Relaxed structures from a DFT study of Ce on Al's site in Ga3AlP4 (P-43m)

They can include metastable forms and reference structures, such as a clean host or a free molecule. Learned potentials proposed many of the starting structures, and made any amorphous part.

A periodic cell (Al11CeGa36P48, charge -1, atomic moments summing to 1.2 μB), relaxed in r2SCAN with forces of up to 0.20 eV/Å left:
96
Lattice="5.4595 10.9189 5.4595 5.4595 5.4595 -10.9189 -5.4595 10.9189 -5.4595" pbc="T T T"
P 1.381 15.007 -12.301
Al 0.014 10.926 -10.933
Ga 2.749 13.638 -10.937
Al 0.017 16.367 -10.938
Ga 2.746 19.106 -10.929
P 4.117 9.548 -9.572
P 1.389 12.277 -9.578
P -1.347 15.008 -9.574
P 4.117 15.003 -9.578
P 1.378 17.739 -9.576
P 4.108 20.48 -9.569
Ga 2.749 10.905 -8.205
Ga 0.022 13.629 -8.219
Ga 5.475 13.634 -8.204
Ga 2.755 16.366 -8.216
Ga 0.013 19.097 -8.206
Ga 5.475 19.104 -8.21
Ga 2.74 21.835 -8.196
Ga 5.474 24.505 -8.167
Ga 5.481 8.247 -8.124
P 1.389 14.995 -6.864
P 6.8 20.513 -6.851
P 4.108 6.819 -6.836
P 1.379 9.548 -6.842
P 6.839 9.608 -6.781
P -1.345 12.278 -6.842
P 4.109 12.276 -6.839
P 6.836 15.004 -6.844
P 4.12 17.733 -6.848
P 1.38 20.462 -6.842
P 4.099 23.182 -6.802
Al 0.015 5.469 -5.48
Ga 2.735 8.172 -5.473
Al 0.017 10.907 -5.477
Ga 2.747 13.638 -5.48
Ga 8.157 13.585 -5.472
Ga -2.632 13.708 -5.471
Al 0.06 16.381 -5.512
Al 5.478 16.365 -5.477
Ga 2.771 19.108 -5.488
Ga 8.148 19.157 -5.485
Ga 2.742 24.557 -5.469
Al 5.441 10.918 -5.44
P 1.414 17.723 -4.164
P 1.375 6.819 -4.108
P -1.343 9.547 -4.112
P 4.091 9.536 -4.105
P 1.378 12.279 -4.116
P 6.79 12.262 -4.087
P 4.114 15.003 -4.115
P -1.283 15.069 -4.117
P 6.847 17.732 -4.119
P 4.151 20.467 -4.139
P 9.41 14.827 -3.96
P -3.808 12.55 -3.843
Ga 2.759 16.374 -2.753
Ga 0.027 19.045 -2.8
Ga 5.489 19.097 -2.758
Ga 2.782 21.809 -2.783
Ga 2.75 5.447 -2.747
Ga 0.015 8.174 -2.742
Ga -2.64 10.909 -2.677
Ga 2.737 10.906 -2.739
Ga 0.024 13.648 -2.747
Ga 5.465 13.646 -2.724
Ga 8.166 16.345 -2.702
Ga -2.703 16.369 -2.741
P 1.521 20.302 -1.537
P 1.384 4.082 -1.384
P -1.348 6.815 -1.377
P 4.117 6.815 -1.385
P 1.374 9.544 -1.379
P 4.104 12.274 -1.372
P 1.386 15.02 -1.387
P -1.343 17.743 -1.381
P 4.153 17.727 -1.402
P -1.303 12.292 -1.338
P 6.806 15.005 -1.337
Ce 0.041 0.159 0.036
Al 0.02 5.443 -0.022
Ga 2.746 8.17 -0.023
Al 0.023 10.905 -0.013
Al 5.476 10.904 -0.018
Ga 2.742 13.645 -0.018
Al 0.019 16.373 -0.018
Ga 2.79 19.057 -0.031
P 1.379 6.81 1.345
P 4.109 9.538 1.335
P 1.35 12.287 1.315
P 6.834 12.278 1.347
P 4.099 15.056 1.306
P 1.385 17.743 1.34
Ga 5.464 13.698 2.647
Ga 2.696 10.903 2.655
Ga 2.743 16.371 2.712
P 3.888 12.498 3.851

A periodic cell (Al5CeGa18P24, charge +1), relaxed in r2SCAN with forces of up to 0.13 eV/Å left:
48
Lattice="-5.4595 -5.4595 5.4595 -5.4595 5.4595 5.4595 -5.4595 0 -10.9189" pbc="T T T"
P -6.795 1.332 -6.851
Ga -8.108 -2.642 -5.475
Al -5.428 0.005 -5.478
Ga -8.142 2.669 -5.458
Ce -10.878 -5.43 -5.395
P -6.779 -1.313 -4.082
P -9.555 1.363 -4.097
P -9.355 -3.877 -3.899
Ga -2.787 -0.013 -2.791
Ga -10.932 -2.645 -2.658
Ga -8.189 0.01 -2.731
Ga -10.906 2.668 -2.674
Ga -5.472 2.728 -2.734
P -4.094 -1.37 -1.375
P -6.828 1.373 -1.378
P -9.546 4.087 -1.373
P -6.798 -4.07 -1.33
P -9.544 -1.312 -1.323
P -12.294 1.331 -1.326
Ga -8.189 -2.715 -0.001
Al -10.92 0.006 0.046
Al -5.466 0.001 -0.048
Ga -8.195 2.714 -0.007
P -9.571 -4.066 1.335
P -6.836 -1.319 1.328
P -4.088 1.332 1.316
P -12.294 -1.372 1.363
P -9.557 1.376 1.373
P -6.843 4.081 1.358
Ga -5.466 -2.666 2.668
Ga -8.2 0.005 2.724
Ga -10.915 2.732 2.726
Ga -5.487 2.662 2.659
Ga -13.58 -0.009 2.794
Ga -2.788 0 2.765
P -6.969 -3.951 3.941
P -3.964 3.927 3.935
P -4.124 -1.372 4.115
P -9.595 -1.332 4.075
P -6.833 1.356 4.085
Ga -8.253 2.66 5.436
Ga -8.252 -2.669 5.453
Al -10.942 -0.01 5.475
Al -5.463 0.015 5.456
P -6.806 -1.369 6.794
P -9.591 1.332 6.846
P -6.992 3.909 6.976
Ga -8.145 0.004 8.145

A periodic cell (Al11CeGa36P48, charge +1), relaxed in r2SCAN with forces of up to 0.21 eV/Å left:
96
Lattice="5.4595 10.9189 5.4595 5.4595 5.4595 -10.9189 -5.4595 10.9189 -5.4595" pbc="T T T"
Ce 0.164 16.156 -16.207
P 1.541 17.991 -14.835
Ga 2.726 10.926 -13.65
P 1.351 15.028 -12.298
P 4.094 23.203 -12.283
P 4.132 17.759 -12.245
Al 0.03 10.901 -10.924
Al 5.454 10.923 -10.922
Ga 2.727 13.652 -10.926
Al -0.009 16.383 -10.916
Al 5.473 16.367 -10.904
Ga 2.727 19.112 -10.908
Al 5.454 21.828 -10.923
P 4.083 9.567 -9.558
P 1.362 12.29 -9.566
P -1.373 15.018 -9.558
P 4.087 15.013 -9.561
P 1.359 17.745 -9.558
P 4.095 20.475 -9.549
Ga -2.655 10.941 -8.282
Ga 0.006 8.186 -8.191
Ga 2.721 10.929 -8.192
Ga 8.184 10.925 -8.193
Ga 0 13.649 -8.204
Ga 5.446 13.642 -8.197
Ga 2.729 16.379 -8.198
Ga 8.177 16.375 -8.199
Ga 5.46 19.101 -8.192
Ga 2.722 21.824 -8.184
Ga 2.635 5.48 -8.113
Ga 5.436 8.277 -8.119
Ga 5.435 24.504 -8.123
P 4.086 6.828 -6.823
P 1.359 9.559 -6.831
P 6.829 9.601 -6.777
P -1.364 12.288 -6.831
P 4.088 12.282 -6.825
P 1.371 15 -6.849
P 6.809 15.009 -6.834
P 4.098 17.737 -6.833
P 1.359 20.464 -6.826
P 6.825 20.477 -6.844
P 4.079 23.157 -6.779
Ga 2.725 2.726 -5.451
Ga 2.712 8.189 -5.458
Al 0.001 10.923 -5.466
Ga 2.726 13.645 -5.464
Ga 8.088 13.566 -5.476
Ga -2.661 13.736 -5.481
Al 0.021 16.37 -5.502
Al 5.449 16.369 -5.462
Ga 2.738 19.103 -5.476
Ga 8.177 19.121 -5.465
Al -0.008 5.441 -5.427
Al 5.414 10.91 -5.437
P 1.35 6.83 -4.096
P 4.067 9.539 -4.087
P -1.381 9.568 -4.108
P 6.767 12.239 -4.07
P 1.36 12.286 -4.099
P 4.092 15.005 -4.098
P -1.319 15.06 -4.088
P 1.387 17.699 -4.149
P 6.813 17.744 -4.106
P 4.14 20.453 -4.137
P 9.281 14.803 -3.884
Ga -0.02 19.026 -2.829
Ga 2.725 5.47 -2.737
Ga -0.01 8.193 -2.731
Ga 5.453 8.185 -2.732
Ga -2.675 10.946 -2.674
Ga 2.719 10.919 -2.728
Ga 5.441 13.643 -2.719
Ga 0.009 13.652 -2.73
Ga 2.732 16.364 -2.735
P 1.569 20.268 -1.635
P 1.36 4.107 -1.375
P -1.371 6.829 -1.37
P 4.092 6.823 -1.371
P 1.356 9.554 -1.371
P 4.084 12.277 -1.36
P 1.368 15.015 -1.363
P 4.137 17.698 -1.378
P 6.779 14.993 -1.317
Ga 2.72 8.182 -0.012
Al 5.454 10.909 -0.008
Ga 2.725 13.641 0.003
Ga 2.791 19.046 -0.025
P 1.349 17.759 1.35
P 1.357 6.825 1.359
P 4.083 9.55 1.351
P 1.36 12.28 1.362
P 6.81 12.284 1.356
P 4.074 15.017 1.368
Ga 5.453 13.661 2.72
P 4.057 12.323 4.059

A periodic cell (Al11CeGa36P48, atomic moments summing to 0.9 μB), relaxed in r2SCAN:
96
Lattice="5.4595 10.9189 5.4595 5.4595 5.4595 -10.9189 -5.4595 10.9189 -5.4595" pbc="T T T"
P 1.571 17.947 -14.68
Ga 2.804 16.347 -13.552
P 1.365 14.992 -12.281
Al 5.45 10.888 -10.915
Ga 2.724 13.627 -10.916
Al 0.001 16.358 -10.92
Ga 2.733 19.101 -10.916
P 4.085 9.532 -9.551
P 1.357 12.258 -9.559
P -1.373 14.985 -9.555
P 4.099 14.99 -9.567
P 1.363 17.729 -9.565
P 4.095 20.473 -9.565
Ga 5.44 24.618 -8.255
Ga 2.728 10.902 -8.186
Ga 8.186 10.924 -8.176
Ga -0.028 13.598 -8.198
Ga 5.458 13.625 -8.192
Ga 2.729 16.351 -8.213
Ga -0.003 19.093 -8.201
Ga 5.459 19.095 -8.216
Ga 2.732 21.845 -8.204
Ga 5.443 8.262 -8.078
P 9.249 17.916 -7.027
P 1.364 14.96 -6.866
P 4.106 17.715 -6.858
P 6.787 20.512 -6.869
P 4.09 23.234 -6.86
P 4.092 6.809 -6.816
P 1.364 9.535 -6.825
P 6.831 9.611 -6.762
P -1.416 12.233 -6.804
P 4.095 12.266 -6.827
P 6.826 14.992 -6.845
P 1.37 20.465 -6.845
Ce -4.965 11.361 -5.924
Al -0.006 10.887 -5.456
Ga 2.73 13.628 -5.469
Ga 8.258 13.701 -5.457
Al 0.035 16.347 -5.521
Al 5.467 16.358 -5.483
Ga 2.75 19.088 -5.506
Ga 8.095 19.169 -5.463
Al 5.462 21.877 -5.526
Ga 2.722 24.545 -5.461
Ga 2.735 8.171 -5.45
Al 5.473 10.96 -5.42
Ga -2.658 13.702 -5.365
P 9.668 15.117 -4.213
P 1.401 17.68 -4.189
P 4.169 20.444 -4.186
P 1.369 6.802 -4.088
P -1.373 9.529 -4.093
P 4.101 9.555 -4.099
P 1.36 12.266 -4.105
P 6.86 12.327 -4.104
P 4.105 14.992 -4.117
P -1.301 15.064 -4.074
P 6.832 17.718 -4.114
Ga 8.258 16.348 -2.793
Ga 2.752 16.361 -2.759
Ga -0.001 18.984 -2.837
Ga 5.486 19.084 -2.753
Ga 2.8 21.721 -2.821
Ga 2.721 5.415 -2.725
Ga 0 8.165 -2.729
Ga 2.732 10.907 -2.733
Ga 0.017 13.632 -2.724
Ga 5.478 13.648 -2.736
P 1.58 20.125 -1.6
P -1.365 6.802 -1.364
P 4.092 6.796 -1.38
P 1.369 9.533 -1.377
P 4.108 12.274 -1.378
P 1.379 15.015 -1.387
P 6.873 14.999 -1.398
P -1.353 17.735 -1.374
P 4.166 17.686 -1.403
P 1.341 4.028 -1.347
P -1.316 12.282 -1.323
Al 5.526 16.359 -0.05
Ga 2.729 8.162 -0.014
Al 0.008 10.891 -0.008
Al 5.456 10.891 -0.013
Ga 2.731 13.637 -0.029
Al 0.009 16.365 -0.016
Ga 2.812 18.991 -0.004
P 4.092 9.527 1.349
P 1.334 12.283 1.301
P 4.087 15.061 1.286
P 1.36 6.802 1.352
P 6.804 12.244 1.386
P 1.361 17.736 1.352
Ga 2.644 10.888 2.642
Ga 5.369 13.689 2.652
Ga 2.729 16.381 2.709

A periodic cell (Al5CeGa18P24, atomic moments summing to 0.9 μB), relaxed in r2SCAN with forces of up to 0.20 eV/Å left:
48
Lattice="-5.4595 -5.4595 5.4595 -5.4595 5.4595 5.4595 -5.4595 0 -10.9189" pbc="T T T"
P -9.38 3.882 -6.989
P -9.58 -1.377 -6.786
P -6.785 1.317 -6.845
Al -5.423 -0.009 -5.485
Ga -8.132 2.66 -5.457
Ce -10.902 -5.403 -5.4
Ga -8.108 -2.658 -5.44
Al -10.921 -0.001 -5.449
P -12.259 -1.38 -4.112
P -6.755 -1.319 -4.076
P -9.548 1.349 -4.082
P -12.472 3.858 -3.897
P -9.298 -3.857 -3.842
Ga -2.775 -0.009 -2.792
Ga -10.903 -2.666 -2.655
Ga -13.594 -0.021 -2.745
Ga -8.185 -0.01 -2.727
Ga -10.919 2.654 -2.659
Ga -5.455 2.712 -2.731
P -4.079 -1.383 -1.374
P -6.82 1.363 -1.382
P -9.534 4.062 -1.358
P -6.792 -4.087 -1.312
P -9.546 -1.314 -1.303
P -12.28 1.315 -1.293
Al -5.45 -0.002 -0.055
Ga -8.184 -2.724 0.005
Ga -8.186 2.697 0.004
Al -10.916 -0.009 0.074
P -9.572 -4.088 1.323
P -6.821 -1.314 1.315
P -4.081 1.316 1.318
P -12.284 -1.393 1.388
P -9.546 1.362 1.394
P -6.834 4.06 1.369
Ga -5.468 -2.665 2.669
Ga -8.188 -0.015 2.74
Ga -10.909 2.715 2.741
Ga -5.45 2.658 2.68
Ga -13.584 -0.013 2.802
Ga -2.775 -0.028 2.773
P -7.015 -3.904 3.888
P -9.606 -1.329 4.099
P -6.826 1.347 4.094
Ga -8.248 -2.676 5.448
Al -10.945 -0.01 5.5
Ga -8.243 2.655 5.465
P -9.584 1.314 6.86

A periodic cell (Al11CeGa36P48, atomic moments summing to 0.9 μB), relaxed in r2SCAN:
96
Lattice="5.4595 10.9189 5.4595 5.4595 5.4595 -10.9189 -5.4595 10.9189 -5.4595" pbc="T T T"
Ce 0.025 16.336 -16.33
Ga 2.728 10.925 -13.649
Ga -0.006 13.589 -13.58
P 4.093 12.284 -12.283
P 1.367 15.017 -12.28
Al 0.014 10.918 -10.912
Al 5.459 10.919 -10.918
Ga 2.732 13.646 -10.916
Al -0.002 16.371 -10.912
Ga 2.731 19.111 -10.912
Al 5.462 21.837 -10.914
P 4.094 9.56 -9.551
P 1.369 12.287 -9.553
P 4.097 15.008 -9.556
P 1.365 17.741 -9.559
P 4.094 20.479 -9.55
P 6.822 23.212 -9.555
P -1.367 15.007 -9.549
Ga 0.008 8.184 -8.191
Ga -2.67 10.914 -8.245
Ga 2.73 10.922 -8.185
Ga 0.002 13.638 -8.189
Ga 5.458 13.641 -8.188
Ga 2.736 16.375 -8.197
Ga -0.003 19.099 -8.191
Ga 5.455 19.106 -8.189
Ga 2.724 21.829 -8.18
Ga 5.464 8.255 -8.122
P 4.1 6.819 -6.824
P 1.371 9.548 -6.826
P 6.828 9.605 -6.772
P -1.362 12.28 -6.816
P 4.093 12.283 -6.82
P 1.377 15 -6.846
P 6.822 15.007 -6.825
P 4.1 17.735 -6.827
P 1.359 20.464 -6.824
P 6.798 20.506 -6.841
P 4.082 23.164 -6.775
Ga 2.725 2.724 -5.451
Ga -2.669 8.135 -5.466
Ga 2.727 8.177 -5.456
Al 0.008 10.911 -5.46
Ga 2.725 13.641 -5.459
Ga 8.121 13.58 -5.45
Ga -2.662 13.715 -5.454
Al 0.03 16.373 -5.495
Al 5.46 16.37 -5.458
Ga 2.743 19.11 -5.469
Ga 8.144 19.158 -5.466
Al -0.001 5.462 -5.444
Al 5.421 10.913 -5.428
P 1.363 6.827 -4.09
P 4.072 9.538 -4.083
P -1.362 9.557 -4.093
P 6.771 12.246 -4.068
P 1.362 12.279 -4.092
P 4.093 15.005 -4.099
P -1.313 15.064 -4.089
P 1.389 17.708 -4.145
P 6.826 17.74 -4.1
P 4.138 20.461 -4.127
P -3.887 12.508 -3.888
P 9.334 14.798 -3.88
Ga -0.005 2.781 -2.775
Ga 0.007 19.043 -2.794
Ga 2.731 5.462 -2.729
Ga 0 8.186 -2.725
Ga -2.673 10.926 -2.674
Ga 2.724 10.915 -2.72
Ga 0.007 13.65 -2.729
Ga 5.448 13.65 -2.715
Ga -2.725 16.384 -2.724
Ga 2.736 16.369 -2.734
Ga 8.127 16.371 -2.666
P 1.564 20.273 -1.573
P 1.367 4.101 -1.364
P 4.097 6.821 -1.365
P 1.362 9.548 -1.362
P 4.091 12.277 -1.356
P 1.365 15.019 -1.365
P -1.36 17.747 -1.359
P 4.136 17.709 -1.379
P -1.328 12.292 -1.327
P 6.785 15.002 -1.316
Ga 2.729 8.182 -0.001
Al 0.005 10.907 0.006
Al 5.46 10.911 0.002
Ga 2.727 13.647 -0.003
P 1.337 12.29 1.338
P 4.076 15.047 1.34
P 1.364 6.821 1.365
P 4.092 9.548 1.363
P 6.819 12.28 1.368
Ga 2.683 10.918 2.684
P 3.927 12.454 3.924

A periodic cell (Al5CeGa18P24, charge +2, net moment 1 μB), relaxed in HSE06 with forces of up to 0.15 eV/Å left:
48
Lattice="-5.4595 -5.4595 5.4595 -5.4595 5.4595 5.4595 -5.4595 0 -10.9189" pbc="T T T"
P -9.567 -1.428 -6.8
P -6.866 1.335 -6.834
Ga -8.056 -2.701 -5.489
Al -5.471 -0.01 -5.51
Ga -8.226 2.733 -5.476
Ce -10.927 -4.655 -5.447
P -6.776 -1.35 -4.069
P -9.552 1.346 -4.112
P -12.236 4.107 -4.134
P -9.159 -3.875 -3.698
Ga -2.862 -0.143 -2.903
Ga -8.184 0.01 -2.756
Ga -10.912 2.718 -2.767
Ga -5.463 2.698 -2.754
Ga -13.633 -0.069 -2.724
Ga -10.945 -2.684 -2.612
P -4.086 -1.395 -1.358
P -12.251 1.324 -1.39
P -6.817 1.349 -1.382
P -9.562 4.047 -1.353
P -9.521 -1.327 -1.343
Ga -8.179 -2.736 -0.012
Al -10.91 0.003 0.028
Al -5.447 0.001 -0.04
Ga -8.179 2.686 -0.011
P -9.605 -4.087 1.278
P -12.271 -1.399 1.343
P -6.838 -1.338 1.332
P -6.8 4.045 1.334
P -4.105 1.326 1.373
P -9.539 1.353 1.365
Ga -5.405 -2.693 2.6
Ga -2.728 -0.072 2.707
Ga -8.172 0.01 2.736
Ga -10.892 2.702 2.733
Ga -5.444 2.725 2.75
Ga -13.496 -0.146 2.88
P -7.197 -3.876 3.68
P -9.588 -1.343 4.047
P -6.804 1.346 4.093
P -4.13 4.122 4.12
P -12.215 1.376 4.155
Ga -8.307 -2.693 5.463
Al -10.896 -0.01 5.489
Al -5.452 -0.011 5.453
Ga -8.138 2.726 5.454
P -6.792 -1.434 6.784
P -9.495 1.329 6.811

A periodic cell (Al5CeGa18P24, charge +1), relaxed in HSE06 with forces of up to 0.11 eV/Å left:
48
Lattice="-5.4595 -5.4595 5.4595 -5.4595 5.4595 5.4595 -5.4595 0 -10.9189" pbc="T T T"
P -9.531 -1.402 -6.842
P -6.809 1.298 -6.834
Ce -10.437 -4.975 -5.936
Al -5.443 -0.018 -5.471
Ga -8.118 -2.662 -5.394
Ga -8.126 2.62 -5.412
P -12.133 4.213 -4.239
P -9.576 1.34 -4.081
P -4.141 1.374 -4.119
P -6.787 -1.325 -4.045
P -9.387 -3.94 -3.803
Ga -13.57 -0.064 -2.791
Ga -2.831 -0.054 -2.8
Ga -10.947 2.777 -2.788
Ga -8.212 0.004 -2.706
Ga -5.48 2.734 -2.726
Ga -10.953 -2.667 -2.618
P -12.316 1.374 -1.366
P -6.838 1.371 -1.371
P -6.809 -4.08 -1.296
P -4.099 -1.397 -1.348
P -9.574 -1.311 -1.302
P -9.562 4.056 -1.35
Al -5.473 -0.008 -0.051
Ga -8.219 -2.724 0.013
Al -10.94 0.043 0.032
Ga -8.194 2.71 0.012
P -6.864 -1.312 1.331
P -4.106 1.297 1.329
P -12.294 -1.362 1.361
P -9.567 1.375 1.388
P -6.828 4.087 1.369
Ga -5.518 -2.655 2.659
Ga -2.668 -0.051 2.651
Ga -5.514 2.616 2.661
Ga -13.574 -0.055 2.846
Ga -8.224 0.003 2.75
Ga -10.923 2.712 2.761
P -7.101 -3.931 3.924
P -3.94 3.807 3.934
P -9.624 -1.319 4.105
P -6.844 1.337 4.114
Al -5.425 -0.01 5.422
Ga -8.307 -2.668 5.486
Al -10.921 0.033 5.513
Ga -8.124 2.777 5.494
P -6.776 -1.402 6.771
P -9.535 1.374 6.878

A periodic cell (Al5CeGa18P24, net moment 1 μB), relaxed in HSE06:
48
Lattice="-5.4595 -5.4595 5.4595 -5.4595 5.4595 5.4595 -5.4595 0 -10.9189" pbc="T T T"
P -6.794 1.321 -6.862
Ga -8.112 -2.656 -5.451
Al -5.429 0.008 -5.496
Ga -8.14 2.662 -5.47
Ce -10.933 -5.363 -5.428
P -6.763 -1.307 -4.092
P -9.553 1.355 -4.097
P -9.314 -3.859 -3.859
Ga -13.607 -0.027 -2.754
Ga -2.794 -0.001 -2.805
Ga -10.907 -2.654 -2.662
Ga -5.456 -2.723 -2.725
Ga -8.187 0.003 -2.736
Ga -10.92 2.651 -2.668
P -4.083 -1.373 -1.373
P -6.824 1.377 -1.388
P -9.544 4.077 -1.371
P -6.792 -4.07 -1.315
P -9.554 -1.297 -1.313
P -12.292 1.316 -1.307
Al -5.456 0.011 -0.063
Ga -8.187 -2.702 -0.003
Ga -8.192 2.713 -0.005
Al -10.923 0.007 0.064
P -9.582 -4.068 1.311
P -6.823 -1.298 1.309
P -4.084 1.321 1.308
P -12.296 -1.377 1.369
P -9.555 1.377 1.383
P -6.84 4.073 1.362
Ga -10.923 -2.725 2.719
Ga -5.469 -2.658 2.655
Ga -8.191 0.003 2.728
Ga -5.461 2.661 2.667
Ga -13.581 0 2.8
Ga -2.782 -0.031 2.756
P -7.046 -3.874 3.857
P -3.949 3.897 3.936
P -4.126 -1.374 4.126
P -9.611 -1.312 4.085
P -6.825 1.354 4.09
Ga -8.259 -2.662 5.439
Al -10.949 0 5.492
Al -5.463 0.005 5.461
Ga -8.249 2.652 5.459
P -6.801 -1.373 6.795
P -9.59 1.316 6.854
P -7 3.866 7

A periodic cell (Al5CeGa18P24, charge -1, net moment 2 μB), relaxed in HSE06 with forces of up to 0.13 eV/Å left:
48
Lattice="-5.4595 -5.4595 5.4595 -5.4595 5.4595 5.4595 -5.4595 0 -10.9189" pbc="T T T"
P -9.54 -1.42 -6.832
P -6.824 1.277 -6.842
Ce -10.31 -4.816 -6.06
Al -5.442 -0.013 -5.5
Ga -8.136 2.625 -5.432
Ga -8.111 -2.659 -5.327
P -12.118 4.234 -4.251
P -9.59 1.353 -4.084
P -4.151 1.372 -4.149
P -6.764 -1.297 -4.036
P -9.344 -3.93 -3.732
Ga -13.552 -0.143 -2.797
Ga -2.842 -0.041 -2.797
Ga -10.988 2.787 -2.787
Ga -8.228 0.019 -2.711
Ga -5.471 2.726 -2.737
Ga -10.936 -2.688 -2.614
P -12.335 1.36 -1.357
P -6.836 1.375 -1.38
P -6.791 -4.087 -1.265
P -4.097 -1.413 -1.346
P -9.585 -1.295 -1.295
P -9.563 4.03 -1.345
Al -5.464 -0.003 -0.067
Ga -8.225 -2.725 0.003
Al -10.958 0.049 0.039
Ga -8.193 2.694 0.02
P -6.873 -1.283 1.307
P -4.112 1.279 1.325
P -12.3 -1.368 1.368
P -9.576 1.375 1.396
P -6.832 4.078 1.377
Ga -5.579 -2.647 2.649
Ga -2.674 -0.101 2.641
Ga -5.497 2.617 2.674
Ga -8.226 0.01 2.766
Ga -10.931 2.701 2.776
Ga -13.579 -0.047 2.868
P -7.164 -3.915 3.88
P -3.924 3.781 3.917
P -9.636 -1.314 4.113
P -6.849 1.344 4.126
Al -5.42 -0.019 5.414
Ga -8.306 -2.685 5.469
Al -10.909 0.036 5.544
Ga -8.122 2.789 5.537
P -6.748 -1.423 6.747
P -9.531 1.36 6.907

A periodic cell (Al5CeGa18P24, charge -3, net moment 2 μB), relaxed in HSE06:
48
Lattice="-5.4595 -5.4595 5.4595 -5.4595 5.4595 5.4595 -5.4595 0 -10.9189" pbc="T T T"
P -6.834 1.279 -6.855
P -9.548 -1.391 -6.822
Ce -10.127 -4.61 -6.227
Al -5.452 -0.004 -5.508
Ga -8.154 2.627 -5.443
Ga -8.095 -2.636 -5.298
P -12.107 4.253 -4.263
P -4.159 1.367 -4.154
P -9.601 1.359 -4.078
P -6.751 -1.278 -4.016
P -9.338 -3.975 -3.746
Ga -13.537 -0.18 -2.811
Ga -2.861 -0.047 -2.795
Ga -11.013 2.789 -2.791
Ga -8.244 0.02 -2.704
Ga -5.478 2.721 -2.739
Ga -10.916 -2.715 -2.637
P -6.848 1.376 -1.373
P -6.783 -4.105 -1.255
P -4.104 -1.419 -1.329
P -9.589 -1.308 -1.295
P -12.326 1.351 -1.349
P -9.585 4.016 -1.332
Al -5.469 0.003 -0.062
Ga -8.227 -2.736 -0.001
Al -10.968 0.034 0.044
Ga -8.206 2.695 0.034
P -6.89 -1.273 1.303
P -4.106 1.279 1.327
P -12.314 -1.375 1.374
P -9.585 1.363 1.405
P -6.836 4.074 1.382
Ga -5.603 -2.635 2.642
Ga -2.676 -0.116 2.636
Ga -5.488 2.619 2.686
Ga -8.234 0.006 2.785
Ga -10.935 2.694 2.792
Ga -13.588 -0.061 2.893
P -7.14 -3.971 3.884
P -3.975 3.823 3.963
P -9.639 -1.333 4.114
P -6.854 1.353 4.134
Ga -8.285 -2.718 5.442
Al -5.423 -0.005 5.415
Al -10.901 0.023 5.555
Ga -8.119 2.791 5.561
P -6.735 -1.439 6.726
P -9.535 1.356 6.904

A periodic cell (Al5CeGa18P24, charge -2, net moment 3 μB), relaxed in HSE06 with forces of up to 0.16 eV/Å left:
48
Lattice="-5.4595 -5.4595 5.4595 -5.4595 5.4595 5.4595 -5.4595 0 -10.9189" pbc="T T T"
P -9.543 -1.432 -6.826
P -6.823 1.272 -6.845
Ce -10.263 -4.781 -6.093
Al -5.433 -0.007 -5.498
Ga -8.146 2.612 -5.434
Ga -8.106 -2.65 -5.309
P -12.113 4.238 -4.252
P -9.592 1.339 -4.08
P -4.148 1.378 -4.145
P -6.751 -1.283 -4.031
P -9.35 -3.936 -3.738
Ga -13.542 -0.147 -2.81
Ga -2.846 -0.039 -2.799
Ga -10.996 2.77 -2.796
Ga -5.467 -2.745 -2.678
Ga -8.227 0.01 -2.702
Ga -10.939 -2.696 -2.621
P -6.843 1.388 -1.381
P -9.576 4.031 -1.35
P -6.786 -4.093 -1.267
P -4.089 -1.41 -1.336
P -9.591 -1.295 -1.293
P -12.345 1.365 -1.349
Al -5.474 -0.001 -0.079
Ga -8.223 -2.717 -0.002
Al -10.964 0.049 0.041
Ga -8.197 2.717 0.023
P -6.879 -1.275 1.303
P -4.114 1.267 1.319
P -12.315 -1.361 1.363
P -9.579 1.377 1.395
P -6.826 4.085 1.382
Ga -5.592 -2.646 2.649
Ga -2.678 -0.102 2.644
Ga -10.935 -2.714 2.718
Ga -5.493 2.605 2.676
Ga -8.232 0.006 2.767
Ga -13.582 -0.048 2.874
P -7.146 -3.934 3.89
P -3.941 3.784 3.931
P -9.635 -1.316 4.115
P -6.85 1.339 4.129
Al -5.417 -0.018 5.411
Ga -8.301 -2.706 5.463
Al -10.906 0.035 5.545
Ga -8.113 2.778 5.548
P -6.741 -1.434 6.73
P -9.538 1.366 6.915

A periodic cell (Al5CeGa18P24, charge +2, net moment 1 μB), relaxed in DD-RSH-CAM:
48
Lattice="-5.4595 -5.4595 5.4595 -5.4595 5.4595 5.4595 -5.4595 0 -10.9189" pbc="T T T"
P -9.573 -1.436 -6.79
P -6.872 1.319 -6.825
Ga -8.037 -2.702 -5.498
Al -10.91 -0.017 -5.466
Al -5.461 -0.007 -5.51
Ga -8.233 2.736 -5.483
Ce -10.928 -4.663 -5.447
P -6.766 -1.341 -4.073
P -9.558 1.342 -4.12
P -12.233 4.105 -4.134
P -9.135 -3.83 -3.675
Ga -2.849 -0.146 -2.893
Ga -8.188 0.009 -2.762
Ga -10.914 2.718 -2.771
Ga -5.461 2.7 -2.758
Ga -13.63 -0.091 -2.723
Ga -10.956 -2.686 -2.597
P -4.088 -1.395 -1.354
P -12.241 1.308 -1.395
P -6.816 1.347 -1.388
P -9.528 -1.317 -1.338
P -9.565 4.045 -1.348
Ga -8.179 -2.727 -0.013
Al -10.91 0.006 0.038
Al -5.448 0.003 -0.048
Ga -8.179 2.681 -0.011
P -9.596 -4.088 1.278
P -12.271 -1.399 1.337
P -6.834 -1.329 1.329
P -6.795 4.044 1.33
P -4.117 1.312 1.38
P -9.54 1.352 1.372
Ga -5.39 -2.693 2.585
Ga -2.729 -0.092 2.706
Ga -8.17 0.011 2.743
Ga -10.896 2.703 2.736
Ga -5.441 2.728 2.758
Ga -13.509 -0.149 2.869
P -7.223 -3.825 3.651
P -9.6 -1.334 4.052
P -6.797 1.342 4.1
P -4.134 4.126 4.123
P -12.225 1.373 4.154
Ga -8.327 -2.694 5.472
Al -10.906 -0.006 5.491
Ga -8.132 2.728 5.458
P -6.784 -1.444 6.772
P -9.486 1.314 6.803
